Simulation summary

## amorphous InGaZnO4 of low density (4.75 g/cm³), O atom (bonded to 2 In and 1 Zn; 2.85 Å from the defect) at interstitial H (charge +1; as a hydroxyl; nearest metals Ga at 2.6 Å, In at 2.8 Å, Ga at 2.9 Å, Zn at 3.0 Å and Zn at 3.4 Å)
DFT (r2SCAN) results
remark: not checked against measurements; a learned potential made the glass; without the cell's charged background, about 0.2 eV higher per unit of positive charge; with the core hole its sign may differ
O 1s XPS binding energy shift (initial-state approximation) referenced to the mean of all O sites in the defect-free film: -0.29 eV
initial-state O 1s core-level shift (CLS) from the same atom's binding energy in the pristine structure: 0.13 eV

## methylated amorphous SiO2 (a model of SiOCH), with 2.8 Si-CH3 and 1.4 OH per nm², bis(2,4-dimethylpentadienyl)ruthenium adsorbed on a full inhibitor layer of bis(dimethylamino)dimethylsilane (bound by SiMe2(NMe2)2 + H* → SiC4H12N* + C2H7N; 0.7 per nm²), 1.45 nm² cell
r2SCAN+rVV10 results
remark: one patch of a glass that a learned potential made; the slab may have a lower form
nearest molecule-to-surface H-H distance: 2.21 Å
z(Ru, precursor) − z(top heavy atom, undisturbed layer): 1.3 Å
net QTAIM (Bader) charge of the adsorbed species: 0.00 e

## amorphous HfO2 with 6.7 OH per nm², reaction O-H* + HfCl4 → O-HfCl3* + HCl at a full inhibitor layer of (dimethylamino)trimethylsilane (bound by SiMe3(NMe2) + H* → SiC3H9* + C2H7N; 2.5 per nm²), less one molecule per cell,, 1.19 nm² cell
rev-vdW-DF2//r2SCAN+rVV10 results
remark: not checked against measurements; from a constrained structure, not a true saddle; one patch of a glass that a learned potential made; the products lie above the transition state
saddle-point energy relative to the isolated reactants: -0.76 eV
transition-state destabilization by the inhibitor (positive if raised), inhibited minus uninhibited surface at their respective best sites: 0.55 eV

## bare Si(100) p(2×2) surface with tilted dimers, F atom (in C2F3O2; bonded to C; one of 3 alike) of reacted CF3COOH (split into C2F3O2 (on Si) and H (on Si)), at a coverage of 0.85/nm²
r2SCAN ΔSCF on r2SCAN+rVV10 geometries results
remark: other products may be lower
F 1s XPS binding energy referred to the vacuum level of the surface before adsorption and calibrated to a single measured peak: 692.52 eV

## H-transfer step from adsorbed CH₂OH to the Ru(101̄1) surface, CH₂OH* → CHOH* + H*
rev-vdW-DF2 results
remark: not checked against measurements
reaction energy with each species adsorbed separately: -0.34 eV